Relaxed structures from a DFT study of a C vacancy near the interface of SiO2 on 4H-SiC(11-20)

They can include metastable forms and reference structures, such as a clean host or a free molecule. Learned potentials proposed many of the starting structures, and made any amorphous part.

A periodic cell (C79H4O57Si106, charge -2), relaxed in r2SCAN:
246
Lattice="10.6618 0 0 0 10.0772 0 0.455 0.5969 26.1351" pbc="T T T"
C 8.102 2.118 0.522
Si 2.807 0.157 0.62
C 2.828 2.082 0.575
C 6.417 9.524 0.627
Si 8.118 0.216 0.723
Si 4.572 5.195 0.725
C 4.552 7.083 0.66
C 10.051 7.225 0.74
Si 6.343 7.628 0.668
Si 1.021 2.635 0.761
Si 6.329 2.729 0.771
C 0.932 4.533 0.771
C 6.337 4.601 0.813
Si 9.919 5.355 0.785
C 1.087 9.517 0.754
Si 1.177 7.672 0.886
Si 9.02 2.731 2.14
Si 0.127 0.173 2.227
Si 5.448 0.151 2.172
Si 3.696 2.67 2.186
C 3.684 4.554 2.236
C 7.27 7.11 2.22
Si 9.047 7.773 2.239
C 3.674 9.619 2.192
C 9.015 9.66 2.229
C 5.461 2.04 2.254
C 0.12 2.057 2.251
C 9.026 4.622 2.263
Si 1.91 5.163 2.287
Si 7.248 5.226 2.311
Si 3.719 7.715 2.255
C 1.982 7.034 2.365
C 2.792 2.059 3.733
C 8.132 2.088 3.714
C 6.356 9.616 3.725
Si 2.8 0.167 3.754
Si 8.127 0.194 3.766
Si 1.01 2.68 3.794
Si 6.349 2.682 3.787
C 1.016 4.561 3.809
C 6.348 4.572 3.808
Si 4.576 5.199 3.788
Si 9.909 5.212 3.809
C 4.61 7.099 3.773
C 9.914 7.115 3.78
Si 1.035 7.719 3.825
Si 6.378 7.731 3.773
C 1.026 9.609 3.758
Si 0.132 0.166 5.314
Si 5.462 0.164 5.296
C 0.126 2.057 5.314
C 5.462 2.058 5.31
Si 3.682 2.681 5.298
Si 9.015 2.691 5.298
C 3.686 4.571 5.312
C 9.017 4.578 5.324
Si 1.911 5.201 5.34
Si 7.24 5.206 5.342
C 1.919 7.097 5.337
C 7.25 7.102 5.308
Si 3.697 7.721 5.319
Si 9.022 7.731 5.324
C 3.686 9.611 5.289
C 9.011 9.623 5.296
Si 2.796 0.161 6.849
C 2.793 2.057 6.827
C 8.123 2.063 6.83
C 4.58 7.097 6.843
C 9.909 7.103 6.848
C 1.017 9.612 6.842
C 6.348 9.611 6.829
Si 8.125 0.168 6.851
Si 1.015 2.683 6.865
Si 6.346 2.682 6.864
C 1.022 4.571 6.858
C 6.352 4.571 6.861
Si 4.577 5.202 6.864
Si 9.909 5.206 6.867
Si 1.026 7.723 6.873
Si 6.354 7.722 6.857
C 5.457 2.056 8.388
C 10.787 2.06 8.39
Si 3.679 2.679 8.387
Si 9.013 2.685 8.394
C 3.69 4.568 8.383
C 9.02 4.573 8.383
Si 1.914 5.206 8.404
Si 7.244 5.202 8.407
C 1.91 7.1 8.383
C 7.242 7.097 8.38
Si 3.685 7.716 8.401
Si 9.018 7.724 8.4
C 3.68 9.605 8.377
C 9.009 9.614 8.377
Si 5.455 10.237 8.392
Si 10.789 10.243 8.401
C 2.788 2.046 9.899
C 8.118 2.058 9.92
Si 6.344 2.678 9.95
C 1.033 4.571 9.919
C 6.361 4.565 9.93
Si 4.583 5.198 9.942
Si 9.922 5.206 9.928
C 4.575 7.089 9.916
C 9.907 7.1 9.917
Si 1.024 7.724 9.95
Si 6.345 7.715 9.936
C 1.007 9.615 9.924
C 6.338 9.607 9.916
Si 2.787 10.227 9.941
Si 8.115 10.239 9.932
Si 1.014 2.686 9.95
Si 3.673 2.667 11.448
C 9.041 4.574 11.445
C 1.909 7.099 11.433
C 5.452 2.049 11.479
C 10.772 2.076 11.483
Si 9.012 2.689 11.469
C 3.707 4.546 11.454
Si 1.936 5.217 11.47
Si 7.263 5.2 11.474
C 7.243 7.093 11.452
Si 3.678 7.686 11.498
Si 9.024 7.728 11.474
C 3.673 9.582 11.464
C 8.997 9.618 11.451
Si 5.433 10.229 11.476
Si 10.779 10.249 11.486
C 2.742 2.002 12.903
C 8.101 2.046 13.008
Si 1.043 2.734 13.037
C 1.105 4.61 13.011
C 6.407 4.552 13.018
Si 4.617 5.15 13.02
Si 9.983 5.239 12.959
C 4.569 7.026 12.994
C 9.906 7.111 12.985
Si 6.309 7.711 12.992
C 0.975 9.632 12.996
C 6.311 9.604 12.987
Si 2.754 10.187 13.022
Si 8.085 10.219 13.002
Si 6.336 2.662 13.055
Si 1.079 7.704 13.11
Si 3.585 2.546 14.43
Si 9.013 2.756 14.446
C 9.087 4.631 14.478
Si 7.32 5.293 14.502
Si 2.189 5.506 14.468
C 7.248 7.147 14.511
Si 9.004 7.716 14.515
C 3.684 9.455 14.521
C 9.005 9.569 14.478
Si 10.726 10.234 14.522
C 5.37 1.956 14.567
C 10.748 2.063 14.553
C 3.802 4.388 14.551
Si 5.418 10.137 14.574
Si 3.538 7.457 14.654
H 8.498 9.936 15.378
H 2.877 2.074 15.626
O 1.076 5.383 15.689
O 6.203 9.428 15.843
O 0.433 2.545 15.925
O 5.51 2.614 15.88
Si 5.028 4.215 15.942
O 6.492 4.926 15.865
Si 10.126 5.414 15.855
O 9.658 6.98 15.865
O 4.778 7.191 15.853
O 0.624 9.608 15.911
O 3.126 9.765 15.862
O 8.54 2.401 16.004
Si 6.276 7.782 15.985
Si 1.919 8.564 15.984
Si 9.812 2.895 16.909
O 9.801 4.512 17.192
O 4.383 4.552 17.39
O 1.595 7.797 17.418
O 6.98 7.492 17.452
O 9.816 2.158 18.328
Si 4.554 4.285 18.947
Si 7.191 8.152 18.907
Si 1.723 7.875 18.989
O 8.633 8.914 18.991
O 5.876 9.085 19.162
O 4.117 2.785 19.302
O 3.321 8.023 19.297
O 6.1 4.436 19.391
O 0.678 9.021 19.499
O 3.687 10.425 19.674
O 3.666 5.277 19.842
Si 9.348 2.186 19.861
O 1.364 6.54 19.867
Si 4.429 9.032 19.872
O 7.789 2.542 20.037
Si 9.838 9.279 20.028
Si 3.329 1.774 20.244
O 1.748 2.091 20.228
O 7.227 7.137 20.173
O 9.653 0.737 20.468
Si 6.894 3.743 20.612
O 10.173 3.257 20.747
Si 2.444 5.744 20.776
Si 1 3.036 21.304
O 7.77 4.888 21.328
O 9.695 8.47 21.415
O 4.657 8.67 21.439
O 1.719 4.47 21.451
Si 7.199 6.369 21.586
O 5.877 3.228 21.741
O 3.724 1.835 21.812
O 3.053 6.63 22
O 5.679 6.353 22.167
Si 4.44 7.376 22.379
Si 5.022 2.239 22.66
O 1.022 2.318 22.773
O 8.124 6.999 22.758
Si 8.975 8.366 22.837
O 5.885 0.935 23.008
O 7.961 9.571 23.171
Si 7.176 0.672 23.94
O 8.076 2.027 23.934
O 4.425 7.881 23.915
O 4.565 2.951 24.026
O 10.13 8.286 23.978
O 10.043 3.773 24.052
Si 0.865 3.137 24.156
O 2.231 4.025 24.34
O 7.595 4.562 24.437
Si 8.646 3.304 24.751
Si 3.647 3.677 25.12
Si 3.968 8.347 25.38
Si 10.302 8.983 25.416
O 6.468 10.489 25.401
O 4.314 5.109 25.536
Si 7.768 5.798 25.506
O 7.448 7.422 25.468
O 0.971 9.955 25.525
O 3.871 9.987 25.477
O 9.151 10.12 25.535
O 0.768 2.449 25.624
H 6.016 2.895 25.739
O 9.378 5.658 25.678
O 2.475 7.744 25.699
H 1.912 5.529 26.037

A periodic cell (C79H4O57Si106, charge -2), relaxed in r2SCAN:
246
Lattice="10.6618 0 0 0 10.0772 0 0.455 0.5969 26.1351" pbc="T T T"
C 8.084 2.113 0.52
Si 2.791 0.147 0.608
C 2.813 2.076 0.569
C 6.396 9.52 0.625
Si 8.096 0.212 0.721
Si 4.556 5.192 0.728
C 4.534 7.077 0.666
C 10.032 7.221 0.747
Si 6.324 7.623 0.666
Si 1.005 2.63 0.751
Si 6.312 2.725 0.768
C 0.914 4.528 0.768
C 6.32 4.596 0.811
Si 9.901 5.351 0.781
C 1.07 9.512 0.75
Si 1.158 7.667 0.885
Si 9.002 2.728 2.134
Si 5.428 0.148 2.169
Si 0.108 0.171 2.22
C 0.102 2.054 2.245
Si 3.678 2.666 2.18
C 3.666 4.55 2.238
C 7.251 7.107 2.22
Si 9.027 7.771 2.239
C 3.654 9.616 2.189
C 8.995 9.658 2.229
C 5.442 2.037 2.253
C 9.007 4.619 2.261
Si 1.892 5.16 2.283
Si 7.23 5.223 2.307
Si 3.7 7.712 2.253
C 1.964 7.031 2.365
Si 2.779 0.166 3.748
C 2.772 2.058 3.73
C 8.113 2.088 3.712
C 6.335 9.615 3.724
Si 8.107 0.194 3.762
Si 0.99 2.679 3.787
Si 6.329 2.681 3.783
C 0.996 4.56 3.806
C 6.328 4.572 3.806
Si 4.556 5.198 3.785
Si 9.889 5.212 3.804
C 4.59 7.099 3.774
C 9.894 7.114 3.78
Si 1.015 7.718 3.82
Si 6.358 7.731 3.769
C 1.006 9.608 3.755
Si 0.111 0.167 5.309
Si 5.441 0.166 5.291
C 0.105 2.058 5.311
C 5.441 2.059 5.308
Si 3.661 2.682 5.295
Si 8.994 2.693 5.293
C 3.665 4.573 5.311
C 8.996 4.58 5.321
Si 1.89 5.202 5.335
Si 7.22 5.207 5.338
C 1.899 7.098 5.334
C 7.229 7.104 5.307
Si 3.676 7.723 5.317
Si 9.001 7.733 5.32
C 3.665 9.612 5.288
C 8.99 9.625 5.295
Si 2.774 0.165 6.846
Si 8.103 0.172 6.846
C 2.772 2.061 6.827
C 8.102 2.066 6.828
C 4.559 7.101 6.845
C 9.888 7.106 6.845
C 0.996 9.616 6.839
C 6.326 9.615 6.828
Si 0.993 2.686 6.86
Si 6.324 2.686 6.859
C 1 4.573 6.853
C 6.33 4.575 6.858
Si 4.555 5.205 6.861
Si 9.887 5.209 6.861
Si 1.005 7.727 6.865
Si 6.333 7.727 6.852
C 5.434 2.062 8.386
C 10.764 2.064 8.388
Si 3.656 2.685 8.386
Si 8.99 2.69 8.389
C 3.667 4.574 8.382
C 8.997 4.578 8.379
Si 1.891 5.209 8.397
Si 7.222 5.208 8.402
C 1.888 7.104 8.375
C 7.219 7.104 8.378
Si 3.662 7.722 8.398
Si 8.995 7.729 8.392
C 3.658 9.612 8.378
C 8.987 9.619 8.375
Si 5.433 10.244 8.388
Si 10.767 10.249 8.395
C 2.765 2.056 9.903
C 8.094 2.067 9.917
Si 0.989 2.69 9.948
Si 6.319 2.687 9.945
C 1.009 4.575 9.913
C 6.337 4.574 9.926
Si 4.56 5.204 9.938
Si 9.897 5.211 9.921
C 4.552 7.098 9.92
C 9.884 7.107 9.91
Si 1.002 7.732 9.93
Si 6.321 7.725 9.929
C 0.986 9.623 9.919
C 6.317 9.617 9.915
Si 2.766 10.237 9.942
Si 8.094 10.249 9.928
C 9.014 4.58 11.438
C 1.896 7.104 11.407
C 7.214 7.105 11.446
C 8.976 9.631 11.45
C 5.426 2.062 11.476
C 10.751 2.083 11.49
Si 3.647 2.675 11.456
Si 8.984 2.696 11.468
C 3.686 4.56 11.456
Si 1.913 5.22 11.459
Si 7.239 5.208 11.469
Si 3.659 7.71 11.493
Si 8.992 7.742 11.458
C 3.653 9.598 11.473
Si 5.418 10.245 11.475
Si 10.763 10.248 11.487
C 2.712 2.016 12.922
Si 9.953 5.25 12.949
C 8.065 2.064 13.009
Si 1.018 2.776 13.038
C 6.384 4.572 13.017
C 1.084 4.666 13.01
Si 4.599 5.172 13.016
C 4.562 7.061 13.005
C 9.865 7.121 12.96
Si 1.022 7.661 13.033
Si 6.311 7.74 12.987
C 0.967 9.598 12.996
C 6.3 9.628 12.99
Si 2.725 10.183 13.04
Si 8.078 10.238 13.011
Si 6.297 2.678 13.054
Si 3.518 2.65 14.44
Si 8.986 2.78 14.439
C 10.718 2.096 14.524
C 9.068 4.657 14.474
Si 7.308 5.32 14.499
Si 2.126 5.759 14.524
C 7.245 7.179 14.505
Si 9.003 7.741 14.507
C 9.019 9.589 14.483
Si 10.744 10.258 14.517
C 5.284 1.994 14.559
C 3.76 4.517 14.551
C 3.623 9.425 14.562
Si 5.378 10.16 14.57
Si 3.721 7.51 14.702
H 8.518 9.96 15.385
H 2.791 2.254 15.648
O 1.056 5.444 15.729
O 6.218 9.483 15.822
O 0.395 2.586 15.894
O 5.459 2.668 15.858
Si 5.004 4.278 15.945
O 6.479 4.966 15.861
Si 10.101 5.442 15.866
O 9.639 7.008 15.857
O 4.836 7.26 15.932
O 0.719 9.738 15.877
O 3.296 9.967 15.881
O 8.508 2.42 15.988
Si 6.346 7.848 16.009
Si 9.781 2.909 16.901
Si 1.997 9.811 16.97
O 9.768 4.527 17.186
O 1.886 8.052 17.32
O 4.409 4.593 17.415
O 7.053 7.54 17.453
O 9.771 2.156 18.303
Si 4.649 4.189 18.941
Si 1.91 7.83 18.896
Si 7.266 8.14 18.941
O 8.73 8.842 19.015
O 4.142 2.691 19.199
O 5.987 9.111 19.206
O 6.219 4.251 19.32
O 3.485 7.951 19.368
O 1.579 6.383 19.618
O 0.764 8.79 19.584
Si 9.418 2.114 19.865
O 3.795 10.368 19.873
O 3.872 5.153 19.959
Si 4.556 8.989 19.951
Si 9.949 9.187 20.046
Si 3.356 1.754 20.223
O 1.778 2.068 20.203
O 7.858 2.398 20.154
O 7.228 7.08 20.172
O 9.835 0.672 20.413
Si 6.974 3.655 20.618
O 10.218 3.228 20.719
Si 2.554 5.687 20.707
Si 1.048 3.026 21.277
O 7.825 4.845 21.295
O 1.754 4.466 21.406
O 9.692 8.451 21.455
O 4.831 8.589 21.499
Si 7.212 6.305 21.587
O 3.712 1.975 21.796
O 5.936 3.225 21.76
O 3.079 6.622 21.944
O 5.704 6.242 22.202
Si 4.483 7.297 22.392
Si 5.022 2.273 22.656
O 1.034 2.325 22.759
O 8.115 6.963 22.764
Si 8.945 8.343 22.854
O 5.84 0.935 23.011
O 7.92 9.544 23.183
Si 7.136 0.66 23.932
O 8.049 2.008 23.935
O 4.415 7.804 23.932
O 4.575 2.976 24.034
O 10.024 3.752 24.043
O 10.094 8.263 24
Si 0.855 3.133 24.14
O 2.216 4.029 24.34
O 7.579 4.549 24.436
Si 8.627 3.287 24.742
Si 3.633 3.682 25.116
Si 3.95 8.321 25.375
Si 10.28 8.976 25.422
O 6.44 10.483 25.402
O 4.29 5.114 25.544
Si 7.751 5.79 25.498
O 7.429 7.415 25.469
O 0.952 9.945 25.523
O 3.85 9.963 25.469
O 9.134 10.116 25.539
O 0.757 2.445 25.613
H 5.998 2.887 25.74
O 9.363 5.652 25.674
O 2.454 7.73 25.702
H 1.892 5.527 26.034

A periodic cell (C79H4O57Si106, charge -1, net moment 1 μB), relaxed in r2SCAN:
246
Lattice="10.6618 0 0 0 10.0772 0 0.455 0.5969 26.1351" pbc="T T T"
C 8.101 2.115 0.521
Si 2.806 0.155 0.62
C 2.828 2.078 0.575
C 6.416 9.521 0.624
Si 8.116 0.213 0.719
Si 4.57 5.191 0.724
C 4.552 7.079 0.667
C 10.05 7.222 0.741
Si 6.342 7.625 0.666
Si 1.02 2.632 0.761
Si 6.327 2.725 0.768
C 0.93 4.529 0.77
C 6.335 4.597 0.812
Si 9.918 5.352 0.782
C 1.087 9.514 0.755
Si 1.176 7.669 0.886
Si 9.019 2.728 2.136
Si 5.446 0.148 2.168
Si 0.125 0.17 2.224
Si 3.695 2.666 2.183
C 3.682 4.55 2.237
C 7.269 7.106 2.221
Si 9.045 7.769 2.236
C 3.672 9.615 2.194
C 9.013 9.657 2.229
C 5.459 2.036 2.254
C 0.118 2.054 2.252
C 9.024 4.619 2.262
Si 1.908 5.16 2.284
Si 7.246 5.222 2.307
Si 3.717 7.711 2.256
C 1.981 7.03 2.366
C 2.79 2.056 3.734
C 8.13 2.084 3.715
C 6.354 9.612 3.725
Si 2.797 0.163 3.75
Si 8.125 0.191 3.762
Si 1.008 2.676 3.79
Si 6.347 2.679 3.783
C 1.013 4.557 3.808
C 6.346 4.569 3.808
Si 4.574 5.195 3.784
Si 9.906 5.209 3.804
C 4.608 7.096 3.777
C 9.911 7.111 3.781
Si 1.032 7.715 3.821
Si 6.376 7.728 3.769
C 1.024 9.605 3.759
Si 0.129 0.162 5.309
Si 5.46 0.161 5.29
C 0.123 2.052 5.315
C 5.459 2.054 5.31
Si 3.68 2.677 5.293
Si 9.012 2.687 5.292
C 3.683 4.568 5.312
C 9.013 4.574 5.323
Si 1.908 5.197 5.334
Si 7.237 5.202 5.337
C 1.917 7.093 5.338
C 7.247 7.099 5.309
Si 3.694 7.718 5.316
Si 9.018 7.728 5.319
C 3.684 9.607 5.291
C 9.009 9.619 5.297
Si 2.793 0.158 6.844
Si 8.122 0.165 6.845
C 2.79 2.054 6.828
C 8.12 2.059 6.831
C 4.577 7.093 6.847
C 9.906 7.099 6.849
C 1.015 9.607 6.843
C 6.345 9.608 6.831
Si 1.012 2.677 6.859
Si 6.343 2.679 6.858
C 1.017 4.565 6.856
C 6.348 4.568 6.861
Si 4.573 5.198 6.858
Si 9.904 5.202 6.86
Si 1.022 7.719 6.865
Si 6.351 7.72 6.851
C 5.454 2.054 8.389
C 10.782 2.053 8.391
Si 3.676 2.676 8.38
Si 9.008 2.68 8.387
C 3.685 4.566 8.384
C 9.014 4.568 8.382
Si 1.908 5.197 8.393
Si 7.239 5.2 8.4
C 1.906 7.092 8.382
C 7.237 7.095 8.383
Si 3.683 7.714 8.395
Si 9.012 7.72 8.392
C 3.678 9.603 8.379
C 9.007 9.609 8.378
Si 5.454 10.236 8.386
Si 10.785 10.238 8.392
C 2.785 2.046 9.901
C 8.114 2.054 9.921
Si 1.008 2.673 9.944
Si 6.339 2.678 9.943
C 1.021 4.559 9.913
C 6.354 4.565 9.929
Si 4.578 5.196 9.933
Si 9.91 5.198 9.918
C 4.574 7.089 9.922
C 9.9 7.094 9.918
Si 1.017 7.718 9.925
Si 6.344 7.717 9.929
C 1.008 9.608 9.922
C 6.338 9.608 9.919
Si 2.788 10.227 9.934
Si 8.116 10.236 9.926
Si 3.669 2.67 11.443
C 9.025 4.566 11.441
Si 1.926 5.196 11.444
C 1.91 7.084 11.414
C 5.448 2.056 11.481
C 10.767 2.055 11.49
Si 9.002 2.679 11.466
C 3.699 4.552 11.456
Si 7.249 5.2 11.468
C 7.232 7.096 11.46
Si 3.678 7.697 11.482
Si 9.015 7.723 11.467
C 3.675 9.589 11.469
C 8.999 9.611 11.456
Si 5.439 10.239 11.47
Si 10.783 10.227 11.48
C 2.736 2.015 12.908
Si 9.95 5.22 12.949
C 8.091 2.049 13.013
Si 1.026 2.714 13.032
Si 6.328 2.682 13.05
C 1.072 4.591 12.987
C 6.389 4.571 13.02
Si 4.601 5.17 13.016
C 4.548 7.053 13.013
C 9.907 7.096 12.986
Si 1.065 7.652 13.023
Si 6.312 7.732 12.997
C 1.003 9.583 13.002
C 6.316 9.623 12.993
Si 2.764 10.204 13.02
Si 8.093 10.223 13.004
Si 3.561 2.591 14.435
Si 2.083 5.488 14.4
Si 9.005 2.744 14.453
C 9.068 4.625 14.48
Si 7.303 5.304 14.504
C 7.248 7.162 14.512
Si 9.005 7.716 14.519
C 3.713 9.523 14.527
C 9.019 9.567 14.481
Si 10.746 10.205 14.514
C 5.349 2.013 14.567
C 10.746 2.041 14.558
C 3.757 4.466 14.553
Si 5.445 10.192 14.576
Si 3.618 7.576 14.655
H 8.523 9.939 15.385
H 2.855 2.128 15.636
O 1.052 5.388 15.677
O 6.221 9.466 15.837
O 0.428 2.522 15.929
O 5.483 2.675 15.875
O 6.46 4.977 15.866
Si 10.097 5.407 15.862
O 9.654 6.98 15.868
O 4.785 7.244 15.854
O 0.689 9.517 15.857
O 3.2 9.817 15.904
O 8.534 2.391 16.008
Si 4.996 4.272 15.96
Si 6.302 7.821 15.995
Si 2.039 8.6 16.07
Si 9.807 2.879 16.92
O 9.794 4.499 17.191
O 4.357 4.601 17.404
O 1.685 7.797 17.445
O 6.987 7.52 17.453
O 9.819 2.143 18.333
Si 7.202 8.163 18.926
Si 4.553 4.288 18.959
Si 1.755 7.869 19.033
O 8.648 8.916 18.993
O 5.889 9.096 19.177
O 4.094 2.786 19.273
O 3.347 8.021 19.341
O 6.107 4.411 19.37
O 0.685 9.009 19.488
O 3.699 10.427 19.68
Si 9.357 2.179 19.874
O 3.688 5.276 19.876
O 1.383 6.528 19.881
Si 4.451 9.043 19.907
O 7.796 2.529 20.037
Si 9.85 9.273 20.039
Si 3.329 1.778 20.242
O 1.746 2.084 20.229
O 7.233 7.131 20.17
O 9.674 0.732 20.476
Si 6.9 3.735 20.606
O 10.181 3.258 20.746
Si 2.459 5.735 20.805
Si 1.004 3.027 21.313
O 7.776 4.883 21.312
O 9.706 8.459 21.418
O 1.729 4.459 21.464
O 4.679 8.679 21.469
Si 7.205 6.362 21.587
O 5.877 3.23 21.731
O 3.728 1.849 21.806
O 3.06 6.636 22.018
O 5.685 6.347 22.163
Si 4.454 7.374 22.396
Si 5.027 2.243 22.659
O 1.02 2.306 22.777
O 8.131 6.991 22.755
Si 8.979 8.36 22.841
O 5.888 0.936 23.002
O 7.962 9.565 23.165
Si 7.178 0.668 23.936
O 8.078 2.022 23.932
O 4.444 7.871 23.932
O 4.569 2.955 24.024
O 10.133 8.281 23.979
O 10.044 3.769 24.051
Si 0.863 3.129 24.159
O 2.229 4.017 24.341
O 7.593 4.558 24.434
Si 8.646 3.3 24.748
Si 3.647 3.675 25.119
Si 3.97 8.344 25.388
Si 10.303 8.98 25.416
O 6.468 10.484 25.397
O 4.311 5.107 25.537
Si 7.766 5.794 25.503
O 7.446 7.418 25.467
O 0.972 9.951 25.527
O 3.873 9.983 25.48
O 9.151 10.116 25.533
O 0.764 2.444 25.628
H 6.013 2.887 25.738
O 9.376 5.653 25.677
O 2.477 7.74 25.701
H 1.911 5.525 26.036

A periodic cell (C79H4O57Si106, charge -1, net moment 1 μB), relaxed in r2SCAN:
246
Lattice="10.6618 0 0 0 10.0772 0 0.455 0.5969 26.1351" pbc="T T T"
C 8.092 2.113 0.52
Si 2.797 0.151 0.616
C 2.819 2.077 0.572
C 6.406 9.519 0.625
Si 8.106 0.212 0.721
Si 4.562 5.189 0.723
C 4.541 7.077 0.664
C 10.04 7.22 0.747
Si 6.332 7.623 0.666
Si 1.012 2.631 0.758
Si 6.319 2.724 0.767
C 0.921 4.529 0.77
C 6.327 4.596 0.811
Si 9.909 5.351 0.783
C 1.077 9.513 0.755
Si 1.165 7.668 0.888
Si 9.009 2.728 2.136
Si 5.435 0.148 2.168
Si 0.115 0.171 2.225
C 0.109 2.054 2.25
Si 3.685 2.666 2.182
C 3.672 4.55 2.236
C 7.257 7.106 2.221
Si 9.034 7.77 2.239
C 3.661 9.616 2.193
C 9.002 9.657 2.229
C 5.45 2.037 2.252
C 9.014 4.619 2.262
Si 1.899 5.16 2.284
Si 7.236 5.222 2.307
Si 3.707 7.712 2.255
C 1.971 7.03 2.368
C 2.779 2.058 3.733
C 8.119 2.087 3.714
C 6.342 9.614 3.725
Si 2.786 0.165 3.75
Si 8.113 0.194 3.762
Si 0.998 2.678 3.79
Si 6.336 2.68 3.782
C 1.002 4.56 3.808
C 6.335 4.571 3.807
Si 4.563 5.197 3.784
Si 9.896 5.211 3.805
C 4.597 7.098 3.776
C 9.9 7.113 3.782
Si 1.021 7.717 3.822
Si 6.364 7.73 3.769
C 1.013 9.607 3.76
Si 0.117 0.166 5.311
Si 5.447 0.165 5.29
C 0.112 2.057 5.315
C 5.447 2.058 5.309
Si 3.668 2.681 5.294
Si 9 2.691 5.292
C 3.671 4.571 5.312
C 9.002 4.578 5.323
Si 1.897 5.201 5.335
Si 7.226 5.206 5.337
C 1.905 7.097 5.338
C 7.235 7.103 5.308
Si 3.682 7.721 5.316
Si 9.006 7.732 5.319
C 3.671 9.611 5.292
C 8.996 9.623 5.297
Si 2.78 0.164 6.846
Si 8.109 0.171 6.845
C 2.778 2.059 6.829
C 8.108 2.064 6.831
C 4.564 7.099 6.847
C 9.893 7.104 6.847
Si 6.338 7.725 6.85
C 1.001 9.614 6.846
C 6.332 9.614 6.83
Si 1 2.684 6.86
Si 6.33 2.684 6.857
C 1.005 4.571 6.856
C 6.336 4.573 6.86
Si 4.561 5.203 6.858
Si 9.893 5.207 6.86
Si 1.009 7.725 6.865
C 5.44 2.06 8.388
C 10.769 2.062 8.393
Si 3.662 2.683 8.382
Si 8.995 2.688 8.387
C 3.672 4.572 8.384
C 9.002 4.576 8.381
Si 1.896 5.206 8.396
Si 7.227 5.206 8.399
C 1.893 7.101 8.38
C 7.224 7.101 8.38
Si 3.667 7.719 8.395
Si 9 7.727 8.389
C 3.663 9.609 8.383
C 8.992 9.617 8.378
Si 5.438 10.242 8.385
Si 10.771 10.247 8.397
C 2.77 2.053 9.905
C 8.1 2.064 9.921
Si 0.994 2.686 9.948
Si 6.325 2.685 9.941
C 1.013 4.571 9.916
C 6.342 4.572 9.928
Si 4.565 5.201 9.933
Si 9.901 5.208 9.918
C 4.557 7.095 9.923
C 9.889 7.104 9.912
Si 1.006 7.728 9.926
Si 6.326 7.722 9.924
C 0.99 9.619 9.931
C 6.321 9.614 9.918
Si 2.77 10.235 9.939
Si 8.099 10.248 9.924
Si 3.652 2.672 11.449
C 9.018 4.576 11.44
C 1.899 7.101 11.411
C 7.219 7.102 11.446
C 5.43 2.06 11.479
C 10.756 2.078 11.5
Si 8.989 2.693 11.466
C 3.689 4.556 11.456
Si 1.916 5.214 11.455
Si 7.243 5.205 11.464
Si 3.664 7.704 11.486
Si 8.995 7.738 11.451
C 3.655 9.595 11.48
C 8.979 9.627 11.453
Si 5.42 10.244 11.467
Si 10.766 10.244 11.492
C 2.715 2.013 12.923
Si 9.951 5.245 12.945
C 8.07 2.062 13.014
Si 6.304 2.679 13.049
Si 1.021 2.775 13.039
C 6.389 4.57 13.019
C 1.086 4.664 13.015
Si 4.603 5.161 13.009
C 4.572 7.052 13.001
C 9.866 7.117 12.959
Si 1.021 7.643 13.026
Si 6.319 7.734 12.98
C 0.972 9.587 13.027
C 6.297 9.623 12.988
Si 2.73 10.187 13.035
Si 8.073 10.238 13
Si 3.529 2.646 14.431
Si 8.984 2.782 14.445
C 10.721 2.098 14.537
C 9.069 4.657 14.479
Si 7.305 5.316 14.501
Si 2.114 5.749 14.507
C 7.246 7.177 14.507
Si 9.001 7.735 14.499
C 9.002 9.586 14.476
Si 10.705 10.272 14.496
C 5.296 1.996 14.559
C 3.758 4.514 14.55
C 3.646 9.412 14.553
Si 5.405 10.167 14.563
Si 3.752 7.487 14.683
H 8.501 9.957 15.378
H 2.818 2.211 15.64
O 1.06 5.449 15.733
O 6.218 9.489 15.829
O 0.404 2.564 15.915
O 5.458 2.666 15.862
Si 5.002 4.276 15.947
O 6.474 4.968 15.865
Si 10.102 5.443 15.863
O 9.654 7.016 15.853
O 4.844 7.265 15.939
O 0.599 9.757 15.931
O 3.233 9.873 15.902
O 8.513 2.42 15.999
Si 6.357 7.851 16.01
Si 1.927 9.552 16.809
Si 9.783 2.913 16.911
O 9.776 4.531 17.188
O 4.387 4.588 17.409
O 1.806 7.991 17.37
O 7.064 7.553 17.453
O 9.797 2.16 18.317
Si 4.62 4.223 18.946
Si 7.249 8.159 18.942
Si 1.844 7.818 18.98
O 8.699 8.897 19.023
O 4.127 2.724 19.235
O 5.939 9.099 19.19
O 6.184 4.307 19.332
O 3.429 7.956 19.342
O 0.737 8.888 19.527
O 1.491 6.413 19.719
O 3.707 10.376 19.69
Si 9.4 2.151 19.875
O 3.809 5.204 19.92
Si 4.499 9.014 19.917
O 7.839 2.45 20.122
Si 9.912 9.232 20.061
Si 3.352 1.744 20.225
O 1.773 2.065 20.213
O 7.245 7.105 20.168
O 9.797 0.709 20.445
Si 6.938 3.684 20.62
O 10.217 3.251 20.728
Si 2.527 5.69 20.753
Si 1.039 3.015 21.299
O 7.789 4.861 21.312
O 1.769 4.445 21.436
O 9.727 8.449 21.448
O 4.723 8.664 21.479
Si 7.21 6.336 21.588
O 5.883 3.224 21.735
O 3.743 1.834 21.789
O 3.064 6.641 21.961
O 5.69 6.322 22.168
Si 4.459 7.354 22.39
Si 5.029 2.235 22.658
O 1.038 2.309 22.77
O 8.13 6.977 22.755
Si 8.975 8.346 22.857
O 5.888 0.929 23.004
O 7.959 9.556 23.167
Si 7.176 0.661 23.939
O 8.075 2.016 23.932
O 4.417 7.846 23.927
O 4.555 2.948 24.017
O 10.038 3.76 24.04
O 10.122 8.264 23.997
Si 0.861 3.129 24.152
O 2.223 4.023 24.338
O 7.589 4.554 24.433
Si 8.642 3.296 24.747
Si 3.639 3.673 25.116
Si 3.956 8.335 25.384
Si 10.292 8.977 25.426
O 6.459 10.48 25.397
O 4.307 5.103 25.534
Si 7.759 5.79 25.503
O 7.438 7.415 25.466
O 0.959 9.95 25.529
O 3.861 9.976 25.475
O 9.138 10.113 25.534
O 0.759 2.444 25.621
H 6.005 2.886 25.736
O 9.37 5.649 25.675
O 2.462 7.737 25.702
H 1.901 5.526 26.036
